CuP4 in P21/c, (010) surface, 9.7 Å film by LDA (remark: doubtful: it includes the strain energy of another functional's geometry) -> surface energy σ 0.76 J m-2
YMnFeGe₂(100) surface in I-4m2, film 5.8 angstroms in thickness by HSE06 (remark: doubtful: it includes the strain energy of another functional's geometry) -> surface energy σ 1.68 J m-2
(0001)-oriented Co$_{4}$Ni$_{3}$ surface in P6$_{3}$/m, 9.9 Å film by MEAM (force field) -> surface energy σ 1.70 J m-2
thallium nitrite (TlNO$_{2}$) in P3$_{1}$21, (10-10) facet, 15.9 Å film by r2SCAN+rVV10 (remark: doubtful: it includes the strain energy of another functional's geometry) -> surface energy σ 0.26 J m-2
(1 0 0)-oriented C$_{5}$Nb$_{2}$Ti$_{3}$ surface in C2/m, 13.3 Å film by HSE06 (remark: doubtful: it includes the strain energy of another functional's geometry) -> surface energy σ 3.97 J m-2
(1 0 0)-oriented As$_{3}$CuGe$_{2}$ surface in Imm2, 7.9 Å film by r2SCAN -> surface energy σ 0.69 J m-2
(0 1 0)-oriented Ga$_{2}$InP$_{2}$Sb surface in Cm, 6.2 Å film by PBEsol+D3 (remark: doubtful: it includes the strain energy of another functional's geometry) -> surface energy σ 0.85 J m-2
(1 0 0)-oriented Co$_{2}$GeNSr surface in Cmcm, 5.8 Å film by PET-OMat-S (machine-learned potential) -> surface energy σ 1.26 J m-2
Sc6In2O in Fm-3m, (111) surface, 10.3 Å film by r2SCAN+D3(BJ) -> surface energy σ 1.54 J m-2
(11-20)-oriented LaLi$_{2}$NaP$_{2}$ surface in P-3m1, 10.7 Å film by PBEsol -> surface energy σ 0.95 J m-2
TiIrZn2 in F-43m, (110) surface, 6.5 Å film by PET-MAD-S 1.6 (machine-learned potential) (remark: doubtful: the cell's symmetry or starting geometry may have kept it from a lower structure) -> surface energy σ 1.71 J m-2
CaYAgS3 in P21/m, (001) surface, 8.8 Å film by HSE06 -> surface energy σ 0.41 J m-2
(1 1 0)-oriented Ag$_{2}$BiSbSe$_{4}$ surface in Imma, 11.4 Å film by PET-MAD-S 1.6 (machine-learned potential) -> surface energy σ 0.24 J m-2
(1 1 0)-oriented chalcopyrite Sb$_{2}$SiZn surface, 8.5 Å film by LDA (remark: doubtful: it includes the strain energy of another functional's geometry) -> surface energy σ 0.73 J m-2
(10-11)-oriented Au$_{2}$Pd surface in R-3m, 6.1 Å film by HSE06 (remark: doubtful: it includes the strain energy of another functional's geometry) -> surface energy σ 1.26 J m-2
(11-20)-oriented CoIrO$_{6}$Sr surface in P312, 10.1 Å film by HSE06 (remark: doubtful: it includes the strain energy of another functional's geometry) -> surface energy σ 0.49 J m-2
(1 0 0)-oriented InN$_{3}$ScY surface in P4/nmm, 6.6 Å film by HSE06 (remark: doubtful: it includes the strain energy of another functional's geometry) -> surface energy σ 2.01 J m-2
(11-20)-oriented BiCuSr surface in R3m, 9.1 Å film by PBEsol -> surface energy σ 0.70 J m-2
(0 1 0)-oriented Au$_{2}$RhSr$_{8}$ surface in C2/m, 9.6 Å film by r2SCAN -> surface energy σ 0.40 J m-2
(0 0 1)-oriented Cu$_{5}$PtZn$_{6}$ surface in Immm, 11.5 Å film by r2SCAN -> surface energy σ 1.47 J m-2
BaIr2 in P4332, (001) surface, 6.7 Å film by HSE06 (remark: doubtful: it includes the strain energy of another functional's geometry) -> surface energy σ 1.29 J m-2
Zr6In2N in Fm-3m, (111) surface, 10.3 Å film by PET-OMAD-S (machine-learned potential) -> surface energy σ 1.56 J m-2
(0 0 1)-oriented Ga$_{3}$Mg$_{2}$Pd$_{2}$ surface in C2/m, 6.2 Å film by MS-PBEl (remark: doubtful: it includes the strain energy of another functional's geometry) -> surface energy σ 1.37 J m-2
SrCoSi in P4/nmm, (100) surface, 9.7 Å film by r2SCAN -> surface energy σ 1.19 J m-2
(1 0 0)-oriented BiO$_{5}$RbSr$_{2}$ surface in Immm, 8.5 Å film by r2SCAN+D3(BJ) -> surface energy σ 0.86 J m-2
YIrGa in Pnma, (001) surface, 11.5 Å film by PBEsol -> surface energy σ 1.65 J m-2
(0 1 0)-oriented N$_{3}$VZr$_{2}$ surface in Immm, 6.7 Å film by MACE-MPA-0 (machine-learned potential) -> surface energy σ 1.42 J m-2
(1 1 0)-oriented ordered RbMg$_{0.5}$Cd$_{0.5}$F$_{3}$ surface in Fm-3m, 9.0 Å film by BLYP+D3(BJ) (remark: doubtful: it includes the strain energy of another functional's geometry) -> surface energy σ 1.21 J m-2
(11-20)-oriented AgAl$_{3}$Ti$_{2}$ surface in P3m1, 8.7 Å film by PET-OMat-S (machine-learned potential) -> surface energy σ 1.28 J m-2
(0 1 0)-oriented Ga$_{2}$NP surface in Cm, 7.0 Å film by r2SCAN -> surface energy σ 0.68 J m-2
(1 0 0)-oriented AgW$_{7}$ surface in Cmmm, 4.7 Å film by PET-MAD-S 1.6 (machine-learned potential) -> surface energy σ 3.66 J m-2
(0 1 0)-oriented NbW surface in Cmmm, 11.3 Å film by rMS-RPBEl -> surface energy σ 2.79 J m-2